ZnMgO₂ (space group Cm, No. 8); DFT-PBE; shortest distance between two atoms: 1.980 Å